Simulation summary

Calculations on PtBi2Te (space group R-3m) with r2SCAN+rVV10 yield a width of the hyperbolic region of 0.00 eV and a mean imaginary part of the interband dielectric function from 800 to 2500 nm of 41. Calculations on Ag3 In3 Sc2 (space group Pmmm, orthorhombic) with r2SCAN yield a width of the hyperbolic region of 0.00 eV and a mean imaginary part of the interband dielectric function from 800 to 2500 nm of 36. With r2SCAN, we obtain for Co1 Mg2 Sc1 (space group P4mm, tetragonal) a width of the hyperbolic region of 0.00 eV and a mean imaginary part of the interband dielectric function from 800 to 2500 nm of 35. Calculations on Au2 In1 Zn8 (space group C2/m, monoclinic) with r2SCAN yield a width of the hyperbolic region of 0.00 eV and a mean imaginary part of the interband dielectric function from 800 to 2500 nm of 67. Calculations on C2 Dy1 Ni1 (space group Amm2, orthorhombic) with r2SCAN yield a width of the hyperbolic region of 0.64 eV and a mean imaginary part of the interband dielectric function from 800 to 2500 nm of 6.2. With r2SCAN, we obtain for Ca2 Ge3 Mg1 Rh4 (space group P4̄m2, tetragonal) a width of the hyperbolic region of 0.00 eV and a mean imaginary part of the interband dielectric function from 800 to 2500 nm of 39. Calculations on 6H-perovskite NaBa₃Ru₂O₉ with r2SCAN yield a width of the hyperbolic region of 0.17 eV and a mean imaginary part of the interband dielectric function from 800 to 2500 nm of 2.4. Calculations on Ga1 Mg2 Pt1 Sr1 (space group I4mm, tetragonal) with r2SCAN yield a width of the hyperbolic region of 0.00 eV and a mean imaginary part of the interband dielectric function from 800 to 2500 nm of 30. Calculations on Al4 Au8 Y1 (space group I4/mmm, tetragonal) with r2SCAN yield a width of the hyperbolic region of 0.00 eV and a mean imaginary part of the interband dielectric function from 800 to 2500 nm of 49. Calculations on Au1 Pd5 Sc4 (space group C2/m, monoclinic) with r2SCAN yield a width of the hyperbolic region of 0.00 eV and a mean imaginary part of the interband dielectric function from 800 to 2500 nm of 35. Calculations on Hg3 Li8 (space group R3̄m, rhombohedral) with r2SCAN yield a width of the hyperbolic region of 0.00 eV and a mean imaginary part of the interband dielectric function from 800 to 2500 nm of 31. With r2SCAN, we obtain for Y2NiGe6 (space group Amm2) a width of the hyperbolic region of 0.00 eV and a mean imaginary part of the interband dielectric function from 800 to 2500 nm of 39. With r2SCAN+rVV10, we obtain for Ca1 Sr1 Te4 Y2 (space group P2/m, monoclinic) a width of the hyperbolic region of 0.00 eV and a mean imaginary part of the interband dielectric function from 800 to 2500 nm of 2.9. With r2SCAN, we obtain for Ga7 La2 Pd1 (space group P4mm, tetragonal) a width of the hyperbolic region of 0.00 eV and a mean imaginary part of the interband dielectric function from 800 to 2500 nm of 55. Calculations on Sr3Mn2ScO9 (space group P-3m1) with r2SCAN+U yield a width of the hyperbolic region of 0.00 eV and a mean imaginary part of the interband dielectric function from 800 to 2500 nm of 1.4. Calculations on In5 Ir1 La1 (space group P4/mmm, tetragonal) with r2SCAN yield a width of the hyperbolic region of 0.00 eV and a mean imaginary part of the interband dielectric function from 800 to 2500 nm of 30. Calculations on Au1 Co2 Sc5 (space group I4/mcm, tetragonal) with r2SCAN yield a width of the hyperbolic region of 0.00 eV and a mean imaginary part of the interband dielectric function from 800 to 2500 nm of 46. Calculations on Au1 Ca2 N1 (space group Cmcm, orthorhombic) with r2SCAN yield a width of the hyperbolic region of 0.66 eV and a mean imaginary part of the interband dielectric function from 800 to 2500 nm of 4.3. Calculations on AgZnAl14 (space group Amm2) with r2SCAN yield a width of the hyperbolic region of 0.00 eV and a mean imaginary part of the interband dielectric function from 800 to 2500 nm of 116. With r2SCAN, we obtain for Au5 Cu1 Y6 (space group Cmmm, orthorhombic) a width of the hyperbolic region of 0.00 eV and a mean imaginary part of the interband dielectric function from 800 to 2500 nm of 29. With r2SCAN, we obtain for Zr4CuZn (space group I422) a width of the hyperbolic region of 0.00 eV and a mean imaginary part of the interband dielectric function from 800 to 2500 nm of 54. With r2SCAN, we obtain for Ti6NbZn (space group P4/mmm) a width of the hyperbolic region of 0.00 eV and a mean imaginary part of the interband dielectric function from 800 to 2500 nm of 48. With r2SCAN, we obtain for C1 N3 Ti4 (space group R3̄m, rhombohedral) a width of the hyperbolic region of 0.00 eV and a mean imaginary part of the interband dielectric function from 800 to 2500 nm of 16. Calculations on Ni2 Sc3 Zn9 (space group Immm, orthorhombic) with r2SCAN yield a width of the hyperbolic region of 0.00 eV and a mean imaginary part of the interband dielectric function from 800 to 2500 nm of 43. Calculations on Mg1 Th1 Zn4 (space group P6/mmm, hexagonal) with r2SCAN yield a width of the hyperbolic region of 0.00 eV and a mean imaginary part of the interband dielectric function from 800 to 2500 nm of 45. Calculations on Cu2 La2 Zn1 (space group C2/c, monoclinic) with r2SCAN yield a width of the hyperbolic region of 0.00 eV and a mean imaginary part of the interband dielectric function from 800 to 2500 nm of 54. With r2SCAN, we obtain for Al3 Ca2 Zn5 (space group Ibam, orthorhombic) a width of the hyperbolic region of 0.00 eV and a mean imaginary part of the interband dielectric function from 800 to 2500 nm of 23. Calculations on Ba3In2Sn9 (space group Immm) with r2SCAN yield a width of the hyperbolic region of 0.00 eV and a mean imaginary part of the interband dielectric function from 800 to 2500 nm of 51. Calculations on As1 C1 Nb1 V1 (space group P3̄m1, trigonal) with r2SCAN yield a width of the hyperbolic region of 0.00 eV and a mean imaginary part of the interband dielectric function from 800 to 2500 nm of 39. With r2SCAN, we obtain for Ca1 Pd1 Sn1 (space group P6̄2m, hexagonal) a width of the hyperbolic region of 0.00 eV and a mean imaginary part of the interband dielectric function from 800 to 2500 nm of 31. With r2SCAN, we obtain for Ga3 Y1 (space group R3̄m, rhombohedral) a width of the hyperbolic region of 0.00 eV and a mean imaginary part of the interband dielectric function from 800 to 2500 nm of 57. With r2SCAN, we obtain for Pt1 Tl2 (space group I4/mcm, tetragonal) a width of the hyperbolic region of 0.00 eV and a mean imaginary part of the interband dielectric function from 800 to 2500 nm of 62.